Relaxed structures from a DFT study of C at the coincidence interface of Ir(111) with β-Si3N4(0001)

They can include metastable forms and reference structures, such as a clean host or a free molecule. Learned potentials proposed many of the starting structures, and made any amorphous part.

A periodic cell (CIr125N96Si72), relaxed in r2SCAN with the first 67 atoms held:
294
Lattice="13.5935 0 0 -6.7967 11.7723 0 -0.6622 -0.2067 22.9038" pbc="T T T"
Ir -0.175 1.789 1.442
Ir 5.171 1.795 1.435
Ir 10.735 1.868 1.389
Ir 0.954 4.197 1.37
Ir -2.969 6.338 1.383
Ir -3.002 11.196 1.44
Ir -0.253 11.193 1.434
Ir 9.219 4.051 1.47
Ir 7.773 6.46 1.53
Ir -0.32 6.565 1.455
Ir 2.485 6.605 1.521
Ir 5.256 11.116 1.526
Ir -1.621 4.132 1.635
Ir 3.691 4.161 1.587
Ir 6.486 4.155 1.584
Ir -4.312 8.729 1.578
Ir 1.13 8.877 1.57
Ir 3.842 8.855 1.643
Ir -5.702 11.151 1.582
Ir 2.544 11.29 1.57
Ir 2.469 1.737 1.694
Ir 7.839 1.787 1.68
Ir 5.148 6.513 1.658
Ir 6.515 8.815 1.656
Ir -1.596 8.893 1.679
Si 2.797 -0.15 20.997
N 4.523 0.003 20.964
N 11.264 1.145 21
N 2.027 1.412 20.97
N 6.979 1.462 20.963
Si 5.244 1.575 20.997
N 0.154 5.288 21.009
N 8.917 5.367 21.014
N -2.249 8.92 20.965
N 1.953 9.21 21.017
N 6.962 9.413 21.047
Si -1.275 10.36 20.984
Si -1.239 2.528 21.108
Si 9.57 3.732 21.108
N 4.636 4.958 21.062
Si -1.589 5.54 21.111
Si 5.614 6.447 21.135
Si 2.742 7.613 21.112
Si 5.185 9.518 21.121
N -2.284 3.933 21.216
N 4.514 7.858 21.194
N 8.872 -0.081 22.366
Si 10.645 0.282 22.378
Si 7.887 1.444 22.43
Si 1.595 2.211 22.436
N 4.719 2.359 22.413
N 2.426 3.825 22.381
Si 4.23 4.003 22.446
Si 1.222 5.179 22.379
Si 8.481 6.345 22.387
N 6.786 6.453 22.375
N 2.162 6.594 22.355
N -4.546 8.063 22.375
Si -2.733 8.147 22.429
Si -5.604 9.538 22.435
Si 1.342 10.043 22.408
N -0.333 10.408 22.403
N 4.593 10.528 22.363
N -4.419 10.777 22.409
N -0.151 2.511 22.5
N 9.013 2.805 22.5
N -2.12 6.487 22.5
Ir 11.979 1.023 3.638
Ir 1.07 5.694 3.631
Ir 9.272 5.686 3.647
Ir 3.859 0.969 3.742
Ir 6.495 0.97 3.745
Ir 5.144 3.343 3.747
Ir -4.331 10.391 3.748
Ir 1.103 10.444 3.733
Ir -1.625 10.464 3.745
Ir 1.078 0.986 3.806
Ir 9.268 1.028 3.814
Ir -0.265 3.343 3.788
Ir 2.425 3.341 3.826
Ir 7.898 3.366 3.783
Ir 10.615 3.357 3.792
Ir -1.617 5.7 3.79
Ir 3.771 5.709 3.782
Ir 6.524 5.685 3.787
Ir -2.969 8.033 3.808
Ir -0.254 8.049 3.775
Ir 7.903 8.028 3.767
Ir 2.433 8.076 3.768
Ir 5.167 8.061 3.824
Ir 3.836 10.45 3.767
Ir 6.545 10.424 3.792
Ir 7.892 0.221 5.947
Ir -4.367 7.265 5.946
Ir -0.281 0.201 6.011
Ir 2.439 0.207 5.991
Ir 5.163 0.214 6
Ir 10.627 0.202 5.984
Ir -1.633 2.54 5.966
Ir 1.077 2.553 6.002
Ir 3.806 2.556 5.977
Ir 6.539 2.566 5.97
Ir 9.262 2.589 5.993
Ir -2.993 4.933 5.975
Ir -0.242 4.903 5.96
Ir 2.444 4.931 5.963
Ir 5.146 4.901 5.968
Ir 7.884 4.938 5.979
Ir -1.614 7.255 5.963
Ir 1.118 7.272 5.977
Ir 3.792 7.278 6.005
Ir 6.519 7.263 6.013
Ir -5.701 9.626 5.971
Ir -2.995 9.624 5.967
Ir -0.263 9.635 5.958
Ir 2.458 9.64 5.955
Ir 5.179 9.631 6.02
Ir -1.613 4.141 8.145
Ir -0.258 6.478 8.138
Ir -1.616 8.83 8.113
Ir 1.088 8.841 8.137
Ir -0.284 1.757 8.247
Ir 2.457 1.756 8.221
Ir 5.186 1.783 8.166
Ir 7.908 1.788 8.164
Ir 10.636 1.788 8.207
Ir 1.091 4.139 8.194
Ir 3.795 4.134 8.186
Ir 6.529 4.133 8.18
Ir 9.252 4.15 8.206
Ir -3.061 6.513 8.178
Ir 5.14 6.46 8.184
Ir 7.881 6.51 8.249
Ir -4.375 8.834 8.191
Ir 3.783 8.833 8.187
Ir 6.502 8.841 8.218
Ir -5.726 11.212 8.222
Ir -2.966 11.17 8.16
Ir -0.222 11.203 8.174
Ir 2.464 11.199 8.15
Ir 2.406 6.485 8.346
Ir 5.158 11.163 8.325
Ir -1.688 5.783 10.235
Ir 3.882 0.942 10.344
Ir 9.279 1.007 10.317
Ir 2.442 3.332 10.332
Ir 5.063 7.99 10.33
Ir 6.686 1.011 10.399
Ir -0.245 3.26 10.415
Ir 5.208 3.305 10.426
Ir 7.93 3.345 10.411
Ir 10.668 3.404 10.412
Ir 6.514 5.686 10.385
Ir -0.263 7.996 10.358
Ir -3.079 8.093 10.365
Ir -1.514 10.433 10.363
Ir 1.184 10.396 10.362
Ir -4.339 10.453 10.362
Ir 11.889 0.934 10.472
Ir 1.149 1.049 10.486
Ir 3.792 5.56 10.481
Ir 9.19 5.779 10.499
Ir 7.821 8.107 10.47
Ir 6.568 10.417 10.504
Ir 0.953 5.619 10.572
Ir 2.314 8 10.663
Ir 3.795 10.354 10.673
C -1.531 8.833 11.583
N 2.193 9.654 11.983
Si 5.147 2.086 12.412
Si 9.338 3.75 12.429
N 7.019 9.318 12.369
Si 5.256 9.527 12.443
Si -0.908 11.355 12.438
Si -4.165 11.587 12.437
N 4.295 0.47 12.47
N 11.591 1.081 12.505
N 1.661 1.231 12.496
Si -1.179 2.571 12.495
N -2.424 3.841 12.506
N 0.138 5.395 12.53
N 8.981 5.412 12.53
Si -1.584 5.481 12.497
Si 5.778 6.316 12.472
Si 3.221 6.915 12.512
N 4.78 7.832 12.471
N -2.395 8.665 12.49
N 6.697 1.181 12.607
N 4.244 5.426 12.664
N 9.09 0.052 13.69
Si 1.598 10.209 13.659
N -0.195 10.416 13.749
Si 10.88 0.215 13.779
Si 7.974 1.404 13.835
Si 1.456 2.3 13.814
N 2.202 3.918 13.784
Si -5.565 9.305 13.806
N 4.781 2.754 13.943
N 8.908 2.875 13.871
Si 3.897 4.251 13.929
Si 1.147 5.337 13.876
Si 8.368 6.238 13.876
N -2.1 6.352 13.931
N 2.228 6.752 13.914
N -4.579 7.856 13.851
Si -2.843 7.923 13.927
N 4.76 10.36 13.882
N -4.508 10.687 13.886
N -0.243 2.622 13.954
N 6.624 6.322 13.958
N 4.54 0.042 15.184
N 2.011 9.31 15.15
Si -1.225 10.339 15.202
N 11.323 1.045 15.276
N 7.001 1.448 15.294
N 2.013 1.451 15.269
Si 5.245 1.694 15.284
Si -1.261 2.498 15.335
Si 9.507 3.737 15.306
N -2.324 3.906 15.311
N 0.183 5.381 15.338
N 8.826 5.361 15.329
Si 5.56 6.431 15.346
Si 2.74 7.687 15.275
N 4.516 7.867 15.255
N -2.247 8.874 15.273
N 7.015 9.31 15.266
Si 5.254 9.484 15.299
Si -4.036 11.611 15.275
N 4.461 5.055 15.374
Si -1.581 5.514 15.352
Si 1.527 10.16 16.642
N 9.046 0.004 16.674
Si 10.813 0.189 16.705
Si 8.002 1.439 16.719
Si 1.522 2.32 16.712
N 4.756 2.528 16.735
N 2.242 3.947 16.736
Si 1.2 5.39 16.742
Si 8.328 6.237 16.747
N 2.217 6.853 16.729
N -4.538 7.861 16.73
Si -2.771 8.04 16.731
Si -5.585 9.298 16.712
N -0.241 10.313 16.656
N 4.752 10.345 16.734
N -4.547 10.745 16.709
N -0.249 2.481 16.761
N 9.024 2.885 16.752
Si 4.003 4.143 16.774
N -2.057 6.414 16.771
N 6.558 6.42 16.774
N 4.521 0.011 18.108
N 11.32 1.045 18.149
N 2.01 1.448 18.146
N -2.258 8.895 18.149
N 2.011 9.296 18.109
Si -1.227 10.346 18.114
Si -4.044 11.599 18.144
N 7.01 1.456 18.151
Si 5.238 1.634 18.153
Si -1.241 2.491 18.198
Si 9.545 3.747 18.193
N -2.283 3.929 18.221
N 4.53 4.988 18.207
N 0.206 5.396 18.178
N 8.805 5.36 18.178
Si -1.561 5.551 18.209
Si 5.562 6.436 18.215
Si 2.747 7.679 18.175
N 4.513 7.864 18.198
N 7.005 9.321 18.158
Si 5.233 9.484 18.185
N 9.053 0.001 19.614
Si 10.817 0.195 19.587
Si 8.015 1.447 19.579
Si 1.521 2.319 19.583
N -0.251 2.48 19.639
N 4.746 2.498 19.586
N 9.041 2.897 19.636
N 2.255 3.944 19.646
Si 4.035 4.12 19.633
Si 1.203 5.38 19.603
Si 8.322 6.232 19.608
N -2.048 6.417 19.643
N 6.564 6.436 19.638
N 2.249 6.81 19.608
N -4.557 7.861 19.635
Si -2.784 8.035 19.582
Si -5.604 9.315 19.606
Si 1.522 10.144 19.569
N -0.236 10.334 19.552
N 4.731 10.347 19.615
N -4.55 10.739 19.576

A slab (CIr125N96Si72), relaxed in r2SCAN with the first 67 atoms held:
294
Lattice="13.5935 0 0 -6.7967 11.7723 0 0 0 34.08" pbc="T T F"
N 4.512 0.007 15.265
N 11.263 1.143 15.309
N 2.021 1.412 15.267
N 6.974 1.462 15.267
Si 5.238 1.579 15.294
N 4.63 4.959 15.343
N 0.153 5.286 15.309
N 8.916 5.365 15.309
N -2.256 8.92 15.267
N 1.944 9.202 15.343
N 6.962 9.406 15.343
Si -1.286 10.365 15.294
Si -4.009 11.622 15.294
Si -1.24 2.526 15.41
Si 9.57 3.73 15.41
Si -1.59 5.539 15.41
Si 5.612 6.444 15.424
Si 2.74 7.608 15.424
Si 5.184 9.514 15.424
N 11.308 3.931 15.517
N 4.512 7.856 15.495
Si 10.638 0.276 16.682
Si 7.883 1.437 16.733
Si 1.588 2.211 16.733
N 4.718 2.366 16.71
N 2.419 3.825 16.675
Si 4.221 4.007 16.731
Si 1.216 5.178 16.682
Si 8.479 6.34 16.682
N 6.784 6.451 16.665
N 2.16 6.59 16.665
N -4.545 8.058 16.675
Si -2.731 8.146 16.733
Si 7.99 9.528 16.731
Si 1.325 10.032 16.731
N -0.345 10.422 16.71
N 4.593 10.525 16.665
N -4.431 10.778 16.71
N 2.068 11.683 16.675
N -0.155 2.509 16.801
N 9.012 2.798 16.801
N -2.118 6.487 16.801
Ir 4.514 1.592 18.641
Ir 10.074 1.666 18.585
Ir 0.295 3.995 18.585
Ir 9.963 6.134 18.585
Ir -3.658 10.989 18.641
Ir -0.913 10.986 18.641
Ir -0.835 1.588 18.661
Ir 8.554 3.848 18.661
Ir 7.115 6.255 18.73
Ir -0.98 6.359 18.661
Ir 1.825 6.401 18.73
Ir 4.596 10.91 18.73
Ir 11.308 3.931 18.84
Ir 3.032 3.961 18.783
Ir 5.827 3.951 18.783
Ir 8.624 8.521 18.783
Ir 0.473 8.669 18.783
Ir 7.236 10.947 18.783
Ir 1.879 11.084 18.783
Ir 1.815 1.53 18.889
Ir 7.179 1.582 18.889
Ir 4.49 6.31 18.857
Ir 3.184 8.647 18.857
Ir 5.862 8.61 18.857
Ir -2.255 8.682 18.889
N 4.512 0.007 6.501
N 11.309 3.932 6.519
N 4.512 7.856 6.519
N 11.292 1.085 6.722
N 2.057 1.45 6.713
N 6.988 1.412 6.713
N 4.492 5.014 6.718
N 0.188 5.34 6.722
N 8.852 5.369 6.721
N -2.307 8.933 6.713
N 2.061 9.293 6.718
N 6.982 9.26 6.718
Si 2.811 0.054 6.941
Si 5.402 1.458 6.941
Si -1.474 10.283 6.941
Si 12.12 2.436 6.957
Si 9.608 3.977 6.957
Si -1.396 5.381 6.957
Si 5.324 6.362 6.957
Si 2.812 7.899 6.957
Si 5.399 9.306 6.957
N 9.045 0.006 8.084
Si 10.8 0.193 8.062
Si 8.006 1.433 8.055
Si 1.53 2.321 8.055
N 4.709 2.466 8.139
N 2.246 3.933 8.084
Si 4.002 4.121 8.058
Si 1.207 5.36 8.062
Si 8.326 6.241 8.062
N 9.041 7.855 8.084
Si -2.798 8.041 8.055
Si 8.001 9.281 8.058
Si 1.533 10.165 8.058
N -0.255 10.38 8.139
N -4.513 10.722 8.139
N -0.256 2.537 8.156
N 9.087 2.872 8.156
N -2.092 6.385 8.156
N 6.54 6.459 8.157
N 2.288 6.797 8.157
N 4.707 10.311 8.157
N 4.512 0.007 9.528
N 11.335 1.014 9.581
N 1.973 1.447 9.571
N 7.028 1.486 9.571
Si 5.262 1.638 9.603
Si -1.248 2.469 9.625
Si 9.523 3.765 9.625
N 11.309 3.932 9.559
N 4.535 4.943 9.579
N 0.229 5.413 9.581
N 8.769 5.367 9.581
Si -1.536 5.561 9.625
Si 5.548 6.394 9.624
Si 2.728 7.689 9.624
N 4.512 7.856 9.558
N -2.263 8.861 9.571
N 1.978 9.292 9.578
N 7.023 9.332 9.578
Si 5.26 9.484 9.624
Si -1.248 10.314 9.603
Si -4.072 11.614 9.603
N 9.046 0.005 11.026
Si 10.808 0.187 11.015
Si 8.008 1.441 11.005
Si 1.522 2.319 11.005
N -0.251 2.49 11.048
N 4.749 2.501 11.02
N 9.043 2.89 11.048
N 2.247 3.935 11.026
Si 4.01 4.12 11.015
Si 1.208 5.37 11.015
Si 8.316 6.237 11.015
N -2.054 6.414 11.048
N 6.546 6.411 11.046
N 2.244 6.816 11.046
N 9.039 7.854 11.025
Si -2.792 8.035 11.005
Si 7.998 9.288 11.015
Si 1.528 10.158 11.015
N -0.244 10.328 11.02
N 4.746 10.34 11.046
N -4.563 10.738 11.02
N 4.512 0.007 12.428
N 2 1.444 12.444
N 7.012 1.465 12.444
N -2.273 8.886 12.444
N 11.325 1.044 12.458
Si 5.238 1.629 12.451
Si -1.246 2.493 12.494
Si 9.543 3.751 12.494
N 11.309 3.932 12.507
N 4.529 4.974 12.465
N 0.208 5.39 12.458
N 8.799 5.361 12.458
Si -1.558 5.551 12.494
Si 5.557 6.423 12.495
Si 2.749 7.667 12.495
N 4.512 7.856 12.5
N 2.008 9.281 12.465
N 6.999 9.311 12.465
Si 5.23 9.477 12.495
Si -1.244 10.34 12.451
Si -4.052 11.598 12.451
Si 10.815 0.194 13.895
Si 8.011 1.446 13.879
Si 1.517 2.318 13.879
N -0.255 2.484 13.935
N 4.743 2.499 13.878
N 9.041 2.897 13.935
N 2.251 3.941 13.936
Si 4.031 4.121 13.905
Si 1.199 5.372 13.895
Si 8.319 6.228 13.895
N -2.047 6.413 13.935
N 6.559 6.425 13.922
N 2.25 6.798 13.922
N 9.033 7.855 13.936
Si -2.789 8.03 13.879
Si 7.987 9.307 13.905
Si 1.518 10.139 13.905
N -0.243 10.334 13.878
N 4.727 10.344 13.922
N -4.558 10.734 13.878
N 2.252 11.771 13.936
Ir 11.317 0.818 20.834
Ir 0.402 5.488 20.844
Ir 8.612 5.476 20.843
Ir 0.424 0.786 20.998
Ir 3.197 0.764 20.951
Ir 5.827 0.762 20.952
Ir 8.6 0.816 21.022
Ir -0.932 3.137 21.003
Ir 1.762 3.139 21.019
Ir 4.485 3.136 20.956
Ir 9.949 3.149 21.005
Ir 7.236 3.155 20.994
Ir -2.28 5.498 21.005
Ir 3.111 5.494 20.971
Ir 5.866 5.467 20.984
Ir -3.623 7.824 21.02
Ir -0.921 7.84 20.998
Ir 7.251 7.818 20.97
Ir 1.771 7.871 20.982
Ir 4.511 7.85 21.019
Ir -4.983 10.183 20.957
Ir 0.438 10.23 20.957
Ir 3.169 10.242 20.973
Ir 5.9 10.217 20.985
Ir -2.287 10.256 20.954
Ir 1.789 0.003 23.193
Ir 4.511 0.004 23.218
Ir 7.229 0.014 23.175
Ir 9.953 -0.001 23.191
Ir 0.422 2.352 23.202
Ir 3.147 2.353 23.18
Ir 5.868 2.362 23.198
Ir 8.589 2.372 23.203
Ir 11.302 2.352 23.189
Ir -0.915 4.707 23.181
Ir 1.792 4.722 23.19
Ir 4.498 4.708 23.184
Ir 7.22 4.724 23.197
Ir 9.943 4.718 23.182
Ir -2.275 7.052 23.206
Ir 0.447 7.066 23.195
Ir 3.14 7.076 23.193
Ir 5.869 7.054 23.193
Ir 8.581 7.061 23.189
Ir -3.644 9.421 23.18
Ir -0.916 9.424 23.198
Ir 1.797 9.436 23.182
Ir 4.525 9.425 23.193
Ir 7.237 9.414 23.182
Ir 5.867 11.762 23.198
Ir 1.79 1.571 25.411
Ir 4.504 1.569 25.391
Ir 7.225 1.579 25.41
Ir 9.95 1.581 25.387
Ir 12.664 1.573 25.396
Ir 0.427 3.93 25.389
Ir 3.141 3.928 25.391
Ir 5.869 3.931 25.397
Ir 8.587 3.933 25.401
Ir 11.307 3.926 25.399
Ir -0.932 6.29 25.413
Ir 1.783 6.284 25.402
Ir 4.508 6.283 25.398
Ir 7.236 6.281 25.402
Ir 9.96 6.285 25.403
Ir -2.281 8.638 25.378
Ir 0.424 8.641 25.409
Ir 3.152 8.638 25.398
Ir 5.872 8.634 25.399
Ir 8.605 8.635 25.404
Ir -3.64 10.978 25.399
Ir -0.927 10.987 25.399
Ir 1.798 11.002 25.391
Ir 4.512 10.998 25.399
Ir 7.225 10.991 25.397
Ir 0.429 0.791 27.578
Ir 3.141 0.8 27.58
Ir 5.88 0.799 27.581
Ir 8.592 0.799 27.571
Ir 11.303 0.788 27.568
Ir -0.931 3.138 27.575
Ir 1.788 3.14 27.569
Ir 7.223 3.144 27.575
Ir 9.95 3.137 27.576
Ir 4.511 3.157 27.556
Ir -2.286 5.431 27.566
Ir 0.446 5.479 27.581
Ir 3.155 5.495 27.566
Ir 5.861 5.49 27.574
Ir 8.579 5.486 27.581
Ir -3.726 7.804 27.645
Ir -0.846 7.805 27.649
Ir 4.51 7.85 27.572
Ir 7.21 7.848 27.576
Ir 1.808 7.852 27.583
Ir -5.06 10.235 27.555
Ir 0.488 10.236 27.553
Ir 3.162 10.209 27.567
Ir 5.864 10.211 27.573
Ir -2.286 10.305 27.651
C -2.284 8.64 28.62

A slab (CIr125N96Si72), relaxed in r2SCAN with the first 67 atoms held:
294
Lattice="13.5935 0 0 -6.7967 11.7723 0 0 0 34.08" pbc="T T F"
N 4.512 0.007 15.265
N 11.263 1.143 15.309
N 2.021 1.412 15.267
N 6.974 1.462 15.267
Si 5.238 1.579 15.294
N 4.63 4.959 15.343
N 0.153 5.286 15.309
N 8.916 5.365 15.309
N -2.256 8.92 15.267
N 1.944 9.202 15.343
N 6.962 9.406 15.343
Si -1.286 10.365 15.294
Si -4.009 11.622 15.294
Si -1.24 2.526 15.41
Si 9.57 3.73 15.41
Si -1.59 5.539 15.41
Si 5.612 6.444 15.424
Si 2.74 7.608 15.424
Si 5.184 9.514 15.424
N 11.308 3.931 15.517
N 4.512 7.856 15.495
Si 10.638 0.276 16.682
Si 7.883 1.437 16.733
Si 1.588 2.211 16.733
N 4.718 2.366 16.71
N 2.419 3.825 16.675
Si 4.221 4.007 16.731
Si 1.216 5.178 16.682
Si 8.479 6.34 16.682
N 6.784 6.451 16.665
N 2.16 6.59 16.665
N -4.545 8.058 16.675
Si -2.731 8.146 16.733
Si 7.99 9.528 16.731
Si 1.325 10.032 16.731
N -0.345 10.422 16.71
N 4.593 10.525 16.665
N -4.431 10.778 16.71
N 2.068 11.683 16.675
N -0.155 2.509 16.801
N 9.012 2.798 16.801
N -2.118 6.487 16.801
Ir 4.514 1.592 18.641
Ir 10.074 1.666 18.585
Ir 0.295 3.995 18.585
Ir 9.963 6.134 18.585
Ir -3.658 10.989 18.641
Ir -0.913 10.986 18.641
Ir -0.835 1.588 18.661
Ir 8.554 3.848 18.661
Ir 7.115 6.255 18.73
Ir -0.98 6.359 18.661
Ir 1.825 6.401 18.73
Ir 4.596 10.91 18.73
Ir 11.308 3.931 18.84
Ir 3.032 3.961 18.783
Ir 5.827 3.951 18.783
Ir 8.624 8.521 18.783
Ir 0.473 8.669 18.783
Ir 7.236 10.947 18.783
Ir 1.879 11.084 18.783
Ir 1.815 1.53 18.889
Ir 7.179 1.582 18.889
Ir 4.49 6.31 18.857
Ir 3.184 8.647 18.857
Ir 5.862 8.61 18.857
Ir -2.255 8.682 18.889
N 4.512 0.007 6.5
N 11.309 3.932 6.519
N 4.512 7.856 6.519
N 11.291 1.085 6.721
N 2.058 1.45 6.713
N 6.989 1.412 6.713
N 4.492 5.014 6.717
N 0.189 5.34 6.721
N 8.852 5.37 6.721
N -2.307 8.933 6.713
N 2.061 9.293 6.717
N 6.983 9.259 6.717
Si 2.811 0.054 6.941
Si 5.403 1.457 6.941
Si -1.474 10.283 6.941
Si 12.12 2.436 6.957
Si 9.609 3.977 6.957
Si -1.395 5.381 6.957
Si 5.325 6.362 6.956
Si 2.812 7.899 6.956
Si 5.399 9.306 6.956
N 9.045 0.006 8.084
Si 10.8 0.193 8.062
Si 8.006 1.433 8.055
Si 1.53 2.321 8.055
N 4.71 2.466 8.139
N 2.247 3.933 8.084
Si 4.002 4.121 8.058
Si 1.207 5.36 8.062
Si 8.326 6.242 8.062
N 9.041 7.855 8.084
Si -2.797 8.041 8.055
Si 8.002 9.281 8.057
Si 1.533 10.165 8.058
N -0.255 10.379 8.139
N -4.512 10.722 8.139
N -0.256 2.537 8.156
N 9.087 2.872 8.156
N -2.091 6.385 8.156
N 6.541 6.459 8.157
N 2.288 6.797 8.157
N 4.707 10.311 8.157
N 4.512 0.007 9.528
N 11.335 1.014 9.581
N 1.973 1.447 9.571
N 7.028 1.486 9.571
Si 5.262 1.638 9.602
Si -1.248 2.469 9.624
Si 9.524 3.765 9.624
N 11.309 3.931 9.559
N 4.535 4.943 9.578
N 0.229 5.412 9.581
N 8.769 5.368 9.581
Si -1.536 5.561 9.624
Si 5.549 6.394 9.624
Si 2.728 7.689 9.624
N 4.512 7.856 9.558
N -2.262 8.861 9.571
N 1.978 9.292 9.578
N 7.023 9.332 9.578
Si 5.26 9.484 9.624
Si -1.247 10.314 9.602
Si -4.072 11.614 9.602
N 9.046 0.005 11.025
Si 10.808 0.187 11.015
Si 8.009 1.441 11.005
Si 1.522 2.319 11.005
N -0.251 2.49 11.048
N 4.749 2.501 11.02
N 9.043 2.89 11.048
N 2.247 3.935 11.025
Si 4.01 4.12 11.015
Si 1.208 5.37 11.015
Si 8.316 6.237 11.015
N -2.053 6.414 11.048
N 6.546 6.411 11.046
N 2.244 6.816 11.046
N 9.04 7.854 11.025
Si -2.792 8.035 11.005
Si 7.998 9.288 11.015
Si 1.528 10.158 11.015
N -0.244 10.328 11.02
N 4.746 10.34 11.046
N -4.562 10.738 11.02
N 4.512 0.007 12.428
N 2 1.444 12.444
N 7.012 1.465 12.444
N -2.273 8.886 12.444
N 11.325 1.044 12.458
Si 5.238 1.629 12.451
Si -1.246 2.493 12.494
Si 9.543 3.751 12.494
N 11.309 3.931 12.507
N 4.529 4.974 12.464
N 0.208 5.39 12.458
N 8.8 5.361 12.458
Si -1.558 5.55 12.494
Si 5.557 6.423 12.495
Si 2.749 7.667 12.495
N 4.512 7.856 12.5
N 2.008 9.281 12.464
N 6.999 9.311 12.464
Si 5.23 9.477 12.495
Si -1.243 10.34 12.451
Si -4.052 11.598 12.451
Si 10.815 0.194 13.895
Si 8.011 1.446 13.879
Si 1.517 2.318 13.879
N -0.255 2.484 13.935
N 4.743 2.499 13.878
N 9.041 2.897 13.935
N 2.251 3.941 13.936
Si 4.031 4.121 13.905
Si 1.199 5.372 13.895
Si 8.319 6.228 13.895
N -2.046 6.413 13.935
N 6.559 6.425 13.922
N 2.25 6.797 13.922
N 9.033 7.855 13.936
Si -2.789 8.03 13.879
Si 7.987 9.306 13.905
Si 1.518 10.139 13.905
N -0.243 10.334 13.878
N 4.727 10.344 13.921
N -4.558 10.734 13.878
N 2.252 11.771 13.936
Ir 11.316 0.823 20.842
Ir 0.401 5.488 20.842
Ir 8.613 5.476 20.842
Ir 0.422 0.788 20.99
Ir 3.197 0.765 20.95
Ir 5.828 0.762 20.952
Ir 8.6 0.818 21.016
Ir -0.929 3.144 21.007
Ir 1.761 3.14 21.019
Ir 4.485 3.136 20.953
Ir 7.237 3.156 20.995
Ir 9.946 3.154 21.007
Ir -2.279 5.499 21.009
Ir 3.111 5.493 20.971
Ir 5.866 5.467 20.984
Ir -3.622 7.822 21.023
Ir -0.922 7.838 21
Ir 4.512 7.848 21.013
Ir 7.257 7.813 20.974
Ir 1.766 7.866 20.987
Ir -4.979 10.182 20.957
Ir 0.435 10.228 20.958
Ir 3.17 10.241 20.97
Ir 5.899 10.217 20.982
Ir -2.287 10.257 20.952
Ir 4.512 0.002 23.216
Ir 7.231 0.008 23.177
Ir 9.955 0 23.182
Ir 11.303 2.34 23.171
Ir 0.421 2.352 23.201
Ir 3.148 2.355 23.177
Ir 5.869 2.364 23.194
Ir 8.592 2.371 23.203
Ir -0.92 4.71 23.195
Ir 1.792 4.723 23.19
Ir 4.499 4.708 23.184
Ir 7.221 4.725 23.196
Ir 9.95 4.721 23.194
Ir -2.275 7.059 23.214
Ir 0.447 7.072 23.206
Ir 3.14 7.078 23.191
Ir 5.869 7.056 23.19
Ir 8.582 7.065 23.198
Ir -3.64 9.418 23.186
Ir -0.918 9.419 23.207
Ir 1.804 9.443 23.167
Ir 4.525 9.425 23.189
Ir 7.233 9.42 23.168
Ir -5.008 11.771 23.193
Ir 5.868 11.763 23.189
Ir 1.79 1.57 25.406
Ir 4.505 1.572 25.384
Ir 7.228 1.578 25.405
Ir 9.954 1.58 25.386
Ir 12.664 1.571 25.397
Ir 0.422 3.931 25.394
Ir 3.141 3.928 25.387
Ir 5.871 3.931 25.394
Ir 8.594 3.934 25.404
Ir 11.308 3.928 25.404
Ir -0.931 6.287 25.414
Ir 1.786 6.286 25.407
Ir 4.509 6.284 25.395
Ir 7.235 6.283 25.405
Ir 9.96 6.282 25.405
Ir -2.28 8.628 25.421
Ir 0.434 8.637 25.406
Ir 3.154 8.641 25.394
Ir 5.872 8.637 25.395
Ir 8.597 8.63 25.398
Ir -3.641 10.985 25.393
Ir -0.923 10.996 25.393
Ir 1.799 11.001 25.388
Ir 4.513 11 25.392
Ir 7.227 10.991 25.394
Ir 4.512 3.146 27.549
Ir 0.436 0.783 27.576
Ir 3.15 0.795 27.572
Ir 5.874 0.794 27.573
Ir 8.59 0.793 27.568
Ir 11.304 0.772 27.566
Ir -0.925 3.142 27.571
Ir 1.79 3.131 27.57
Ir 7.223 3.136 27.576
Ir 9.948 3.141 27.572
Ir 0.493 5.462 27.576
Ir 3.159 5.501 27.567
Ir 5.86 5.496 27.574
Ir 8.532 5.466 27.577
Ir 7.223 7.849 27.567
Ir 1.797 7.853 27.574
Ir 4.512 7.85 27.572
Ir -5.009 10.208 27.556
Ir 0.442 10.211 27.555
Ir 3.166 10.216 27.561
Ir 5.863 10.216 27.567
Ir -2.285 10.275 27.575
Ir -2.286 5.38 27.708
Ir -3.742 7.903 27.7
Ir -0.827 7.913 27.709
C -2.28 7.066 28.625
